## AuMn<sub>2</sub>Zr<sub>3</sub> (P4/mmm)
DFT-r2SCAN results
number of electrons in occupied 4d states per Zr atom: 3.2
barycentre of the filled part of the Zr 4d band referenced to the Fermi energy: -1.84 eV
number of electrons in occupied 3d states per Mn atom: 5.5
barycentre of the filled part of the Mn 3d band referenced to the Fermi energy: -2.86 eV
number of electrons in occupied 5d states per Au atom: 9.6
barycentre of the filled part of the Au 5d band referenced to the Fermi energy: -5.23 eV

## KHf(CO3)(PO4) (P21)
DFT-r2SCAN results
number of electrons in occupied 3p states per K atom: 6.0
K 3p-band center vs. VBM (occupied states): -11.32 eV
number of electrons in occupied 5d states per Hf atom: 1.7
Hf 5d-band center vs. VBM (occupied states): -4.12 eV
number of electrons in occupied 2p states per C atom: 1.4
C 2p-band center vs. VBM (occupied states): -5.14 eV

## Ti4Ni4Ge7 (I4/mmm)
DFT-r2SCAN results
number of electrons in occupied 3d states per Ti atom: 3.0
barycentre of the filled part of the Ti 3d band referenced to the Fermi energy: -1.98 eV
number of electrons in occupied 3d states per Ni atom: 8.9
barycentre of the filled part of the Ni 3d band referenced to the Fermi energy: -2.59 eV
number of electrons in occupied 4s states per Ge atom: 1.4
barycentre of the filled part of the Ge 4s band referenced to the Fermi energy: -9.47 eV

## Ba<sub>2</sub>GaInN (P2<sub>1</sub>/m)
r2SCAN+rVV10 results
number of electrons in occupied 5p states per Ba atom: 5.9
barycentre of the filled part of the Ba 5p band referenced to the Fermi energy: -13.45 eV
number of electrons in occupied 5s states per In atom: 1.4
barycentre of the filled part of the In 5s band referenced to the Fermi energy: -4.89 eV
number of electrons in occupied 5p states per In atom: 2.5
barycentre of the filled part of the In 5p band referenced to the Fermi energy: -1.13 eV

## RbTlTeSe4 (Cm)
r2SCAN+rVV10 results
number of electrons in occupied 4p states per Rb atom: 6.0
Rb 4p-band center vs. VBM (occupied states): -10.73 eV
number of electrons in occupied 6s states per Tl atom: 1.9
Tl 6s-band center vs. VBM (occupied states): -4.74 eV
number of electrons in occupied 6p states per Tl atom: 1.0
number of electrons in occupied 5s states per Te atom: 1.9

## K<sub>2</sub>NdPrSe<sub>4</sub> (P2/m)
r2SCAN+rVV10 results
number of electrons in occupied 3p states per K atom: 6.0
K 3p-band center vs. VBM (occupied states): -12.96 eV
number of electrons in occupied 5d states per Pr atom: 1.8
number of electrons in occupied 5d states per Nd atom: 1.8
number of electrons in occupied 4p states per Se atom: 4.9
Se 4p-band center vs. VBM (occupied states): -1.34 eV

## HfN<sub>6</sub>Sc<sub>2</sub>Zr<sub>3</sub> (C2/m)
DFT-r2SCAN results
number of electrons in occupied 3d states per Sc atom: 1.5
barycentre of the filled part of the Sc 3d band referenced to the Fermi energy: -4.17 eV
number of electrons in occupied 5d states per Hf atom: 2.3
barycentre of the filled part of the Hf 5d band referenced to the Fermi energy: -4.71 eV
number of electrons in occupied 4d states per Zr atom: 2.4
barycentre of the filled part of the Zr 4d band referenced to the Fermi energy: -4.28 eV

## AlAu<sub>6</sub>Mg<sub>5</sub> (Immm)
DFT-r2SCAN results
number of electrons in occupied 5d states per Au atom: 9.8
barycentre of the filled part of the Au 5d band referenced to the Fermi energy: -5.24 eV
number of electrons in occupied 3p states per Al atom: 2.9
barycentre of the filled part of the Al 3p band referenced to the Fermi energy: -4.24 eV

## Cl<sub>5</sub>FTl<sub>2</sub>V (I4mm)
r2SCAN+U+rVV10 results
number of electrons in occupied 3p states per Cl atom: 5.4
Cl 3p-band center vs. VBM (occupied states): -2.22 eV
number of electrons in occupied 2p states per F atom: 5.4
F 2p-band center vs. VBM (occupied states): -4.83 eV

## cadmium germanium nitride (I-42d)
DFT-r2SCAN results
number of electrons in occupied 4d states per Cd atom: 10
Cd 4d-band center vs. VBM (occupied states): -7.24 eV
number of electrons in occupied 4s states per Ge atom: 1.0
Ge 4s-band center vs. VBM (occupied states): -10.75 eV
number of electrons in occupied 4p states per Ge atom: 1.3
Ge 4p-band center vs. VBM (occupied states): -4.32 eV

## Rb6AgI5 (C2/m)
r2SCAN+rVV10 results
number of electrons in occupied 4p states per Rb atom: 6.0
Rb 4p-band center vs. VBM (occupied states): -10.95 eV
number of electrons in occupied 4d states per Ag atom: 10
Ag 4d-band center vs. VBM (occupied states): -2.57 eV
number of electrons in occupied 5p states per I atom: 5.7
I 5p-band center vs. VBM (occupied states): -2.03 eV

## IrNbRuZn (F-43m)
DFT-r2SCAN results
number of electrons in occupied 4d states per Nb atom: 4.1
barycentre of the filled part of the Nb 4d band referenced to the Fermi energy: -3.98 eV
number of electrons in occupied 4d states per Ru atom: 7.5
barycentre of the filled part of the Ru 4d band referenced to the Fermi energy: -3.01 eV
number of electrons in occupied 5d states per Ir atom: 8.0
barycentre of the filled part of the Ir 5d band referenced to the Fermi energy: -3.88 eV

## Zr4GeTe5 (C2/m)
r2SCAN+rVV10 results
number of electrons in occupied 5s states per Te atom: 1.8
barycentre of the filled part of the Te 5s band referenced to the Fermi energy: -11.38 eV
number of electrons in occupied 5p states per Te atom: 4.4
barycentre of the filled part of the Te 5p band referenced to the Fermi energy: -2.99 eV

## Sc2Co4GaGe3 (P-4m2)
DFT-r2SCAN results
number of electrons in occupied 4p states per Ga atom: 2.4
barycentre of the filled part of the Ga 4p band referenced to the Fermi energy: -4.02 eV
number of electrons in occupied 4s states per Ge atom: 1.4
barycentre of the filled part of the Ge 4s band referenced to the Fermi energy: -9.35 eV
number of electrons in occupied 4p states per Ge atom: 3.1
barycentre of the filled part of the Ge 4p band referenced to the Fermi energy: -3.69 eV

## Cl<sub>4</sub>FInK<sub>2</sub> (P4/mmm)
r2SCAN+rVV10 results
number of electrons in occupied 3p states per K atom: 6.0
K 3p-band center vs. VBM (occupied states): -11.35 eV
number of electrons in occupied 5s states per In atom: 0.7
In 5s-band center vs. VBM (occupied states): -5.78 eV
number of electrons in occupied 5p states per In atom: 0.8
In 5p-band center vs. VBM (occupied states): -2.66 eV

## LaMg2InGa (I4mm)
DFT-r2SCAN results
number of electrons in occupied 5d states per La atom: 2.2
barycentre of the filled part of the La 5d band referenced to the Fermi energy: -1.76 eV
number of electrons in occupied 4f states per La atom: 0.1
barycentre of the filled part of the La 4f band referenced to the Fermi energy: -1.22 eV
number of electrons in occupied 5s states per In atom: 1.3
barycentre of the filled part of the In 5s band referenced to the Fermi energy: -5.88 eV